transition state of the gas-phase reaction Hf(CH3O)(MeCp)2(CH3) + cyclo[NHSiH2NHSiH2] → Hf(cyclo[NSiH2NHSiH2])(MeCp)2(CH3) + CH3OH, singlet path; second reactant: a molecular model of a silazane ring of two Si; surface modeled: silicon nitride; ωB97X-D3(BJ); Hf-O distance (breaking bond) 2.32 Å; Hf-O Mayer bond order (breaking bond) 0.52; H-N distance (breaking bond) 1.26 Å; H-N Mayer bond order (breaking bond) 0.39; Hf-N distance (forming bond) 2.29 Å; Hf-N Mayer bond order (forming bond) 0.58